First-principles data

| Crystal | Symmetry | Case | Theory | Remark | Result |
|---|---|---|---|---|---|
| SrZrAg2Ga2 (100) | #44 | 8.6 Å thin film | PBE | - | E_surf 1.11 J/m2 |
| TiGeO4 | #65 | point defect V_{O}^{0} (next to 1 Ge and 2 Ti), vs. pure elements, 24 atoms/cell | vdW-DF | doubtful: it includes the strain energy of another functional's geometry | formation energy E_f 3.81 eV |
| In3GaSe3S | #156 | point defect V_{Ga}^{0}, 32-atom supercell | PBE+D3(BJ) | doubtful: the moment doesn't fit the electron count, so bands are partly filled on this k-mesh | net spin magnetic moment per cell 0.558 Bohr magnetons; maximum local spin moment 0.037 Bohr magnetons |
| HfTiNbN3 | I4mm | - | PBE | - | density of states within about 0.2 eV of the Fermi energy 0.356 states/eV per atom |
| SnPbZrTiO6 | #160 | - | PBEsol | - | Debye temperature from elastic wave velocities 346.1 K |
| BeZnSTe | #8 | - | PBEsol | - | closest atom–atom distance 2.114 Å |
| C2Si3 | Cm | - | GFN1-xTB (tight binding) | - | density of states within about 0.4 eV of the Fermi energy 0.053 states/eV per atom |
| SnSi3 (11-20) | #156 | H-capped slab of thickness 8.0 Å | HSE06 | - | VBM depth below vacuum 5.14 eV |
| In3As2Sb | #156 | - | PET-OMat-S (machine-learned potential) | - | mean atomic volume 31.9 Å³ per atom |
| Na3Ba3Bi2P | P-6 | - | SevenNet-l3i5 (machine-learned potential) | - | ΔHf -0.77 eV/atom |
| Cr3PtSe8 | - | 2D slab | PBE | - | theoretical band-gap energy 0.00 eV |
| Si2CGe (100) | #31 | 12.4 Å thin film | PBE | - | E_surf 1.24 J/m2 |
| YNbO4 | P21 | neutral Y interstitial, 24-atom cell | PBE | - | maximum change in position of a host atom 0.306 Å |
| Ge8SnSi | #8 | - | GFN1-xTB (tight binding) | - | mean atomic volume 24.7 Å³ per atom |
| Cu5Zn2 | R-3m | (11-20) surface, 6.6 Å film | PBE | - | work function φ 4.30 eV |
| BaSrTiSnO6 | #82 | - | revPBE | doubtful: the cell and its end members may not have kept one structure | formation energy referenced to the I4/m phases of Sr2TiSnO6 and Ba2TiSnO6 8.924 meV per atom |
| ZrP2 | #62 | - | PET-MAD-S 1.6 (machine-learned potential) | - | ΔHf -1.09 eV/atom |
| Li4Cu2AgAl (11-20) | #166 | 6.4 Å thin film | PBEsol | - | E_surf 0.86 J/m2 |
| Nb4Co4Sn3Pb | #215 | - | LDA | - | theoretical largest gap near EF 1.009 eV; theoretical occupied-unoccupied gap 1.009 eV |
| AgCuAl2 (010) | #8 | 4.4 Å thin film | PBE | doubtful | density of states within about 0.2 eV of the Fermi energy 0.343 states/eV per atom |
| CoNiSi2 | #4 | point defect Ni_{Co}^{0}, vs. pure elements, 32 atoms/cell | r2SCAN | doubtful: it includes the strain energy of another functional's geometry | formation energy E_f 0.15 eV |
| C | - | point defect P_{C} in a sheet, doped with 12.5% phosphorus | HSE06 | - | theoretical occupied-unoccupied gap 0.872 eV; net spin magnetic moment per cell 1 Bohr magnetons; maximum local spin moment 0.154 Bohr magnetons |
| FeWCoNi | #67 | - | PBE | doubtful: it includes the strain energy of another functional's geometry | ΔHf -0.01 eV/atom |
| SrPbSiGeO6 | #47 | - | PBEsol | - | hole effective mass mh* harmonically averaged over directions 0.613 m0; formation energy referenced to the P4/mmm phases of SrPbGe2O6 and SrPbSi2O6 1.039 meV per atom |